{"formula": "Zn15Sn16BSb32", "sg": "P-4", "xc": "HSEsol", "density [g cm⁻³]": 5.74, "signed distance to the hull of all other phases (positive above) [meV/atom]": 33}
{"formula": "Y2ZrO5", "sg": "Pnma, No. 62", "xc": "r2SCAN", "density [g cm⁻³]": 5.31, "signed distance to the hull of all other phases (positive above) [meV/atom]": 85, "cohesive energy (E_coh) [eV/atom]": 7.28}
{"formula": "Ti5TaC6", "sg": "C2/m, No. 12", "xc": "r2SCAN", "theoretical energy gap [eV]": 0.0}
{"formula": "MnAl2Si(10-12)", "sg": "P63/mmc, No. 194", "xc": "r2SCAN", "WF [eV]": 4.2}
{"formula": "Ag2Ga2Se3S(11-1)", "sg": "C2, No. 5", "xc": "r2SCAN", "specific surface energy [J/m^2]": 0.4}
{"formula": "Na2AuAs(100)", "sg": "Cmcm, No. 63", "xc": "r2SCAN+rVV10", "specific surface energy [J/m^2]": 0.5}
{"formula": "NbSe5(40-1)", "sg": "C2/m, No. 12", "xc": "rev-vdW-DF2", "specific surface energy [J/m^2]": 0.3}
{"formula": "Mn3Co3Ga2(001)", "sg": "Pmmm, No. 47", "xc": "r2SCAN", "remark": "on the MnGa side of (001), next to Ga and Mn", "r2SCAN dissociative adsorption energy of H2O (adjacent fragments) [eV]": -0.33}
{"formula": "MgAu2O4", "sg": "I41/amd, No. 141", "xc": "r2SCAN+U+rVV10", "total magnetic moment per atom [Bohr magnetons per atom]": 0.0}
{"formula": "Pb7CuSn24Te32", "sg": "Cm", "xc": "HSEsol", "theoretical energy gap [eV]": 0.0}
{"formula": "BaPb(BO3)2", "sg": "R-3, No. 148", "xc": "r2SCAN+rVV10", "G [GPa]": 35, "E [GPa]": 93}
{"formula": "Pr2HoSi2", "sg": "P4/mbm", "xc": "r2SCAN", "formation enthalpy [eV/atom]": -0.8}
{"formula": "layered perovskite Rb2NiF4", "xc": "r2SCAN", "formation enthalpy [eV/atom]": -2.7}
{"formula": "Ti7SiN8", "sg": "Fm-3m, No. 225", "case": "ion: H, by: interstitial, directions: 1", "xc": "a learned potential (on structures that it relaxed and DFT didn't)", "lowest barrier to long-range interstitial H migration from a machine-learned interatomic potential [eV]": 1.06}
{"formula": "K3GaSe3", "sg": "P21/c, No. 14", "xc": "r2SCAN+rVV10", "volume per atom [Å³/atom]": 30}
{"formula": "MgBeSn2As4", "sg": "I-4, No. 82", "xc": "G₀W₀@r2SCAN (with r2SCAN's spin-orbit coupling added)", "theoretical difference between the direct and fundamental band gaps (G0W0+SOC) [eV]": 0.00}
{"formula": "HfTaTe", "sg": "P4/nmm", "xc": "r2SCAN", "formation enthalpy [eV/atom]": -0.5}
{"formula": "BaNb2O6", "sg": "Pmma", "xc": "HSE06", "formation enthalpy [eV/atom]": -2.9}
{"formula": "CN(0001)", "sg": "R-3m, No. 166", "case": "slab: large", "xc": "the study of adsorption in HSE06+D4 (starting from r2SCAN+rVV10's structures)", "ΔE_ads(CO) at the HSE06-D4 level [eV]": -0.30}
{"formula": "La4ON2", "sg": "R-3m, No. 166", "xc": "r2SCAN+rVV10, for its lowest face", "surface energy [J/m^2]": 0.66, "work function [eV]": 3.31}
{"formula": "Cs2AsCl5", "sg": "I4mm, No. 107", "xc": "HSE06", "theoretical smallest valence-to-conduction band separation at the same k-point [eV]": 4.32, "theoretical fundamental gap including spin–orbit effects [eV]": 4.07}
{"formula": "Sr2PdZn", "sg": "Amm2, No. 38", "xc": "r2SCAN", "total magnetic moment per atom [Bohr magnetons per atom]": 0.0}
{"formula": "CaPbTe2", "sg": "R-3m", "xc": "HSE06", "theoretical smallest valence-to-conduction band separation at the same k-point [eV]": 2.03}
{"formula": "ZrRh2Au", "sg": "P4/mmm, No. 123", "xc": "r2SCAN", "density [g cm⁻³]": 12.83, "signed distance to the hull of all other phases (positive above) [meV/atom]": -36, "cohesive energy (E_coh) [eV/atom]": 5.72, "DOS(E_F) [per eV per atom]": 0.72}
{"formula": "SrB2S4", "sg": "R-3, No. 148", "xc": "HSE06", "theoretical smallest valence-to-conduction band separation at the same k-point [eV]": 3.84}
{"formula": "tetragonal BaTiO3", "sg": "P4mm", "experiment": "band gap 3.2 eV (tetragonal)", "xc": "HSE06", "theoretical energy gap [eV]": 3.3}
{"formula": "CoSb2O6", "sg": "P-31m, No. 162", "xc": "r2SCAN+U", "total magnetic moment per atom [Bohr magnetons per atom]": 0.0}
{"formula": "V5B6", "sg": "Cmmm", "case": "compare: mixture", "xc": "RPBE", "V_0 (RPBE) [Å³/atom]": 8.89, "E_form (GGA-RPBE) [eV/atom]": -0.821}
{"formula": "Ag16Hg8NiSi7O32", "sg": "P1, No. 1", "xc": "r2SCAN", "G [GPa]": 17, "E [GPa]": 48}
{"formula": "CrSi2-type TaGe2", "xc": "PBEsol", "K_0 [GPa]": 166}
{"formula": "NaBa4Al2B8O18Cl3", "sg": "P42nm", "xc": "r2SCAN", "total magnetic moment per atom [Bohr magnetons per atom]": 0.0}
{"formula": "Y2HfO5", "sg": "Cmcm", "case": "interstitial Na", "xc": "the study of a defect (r2SCAN, against HSE06's band edges)", "mid-gap defect formation energy in the most favourable chemical-potential limit [eV]": -1.43, "ΔE_f of the interstitial (E_F at mid-gap, μ of the pure element) [eV]": -1.43}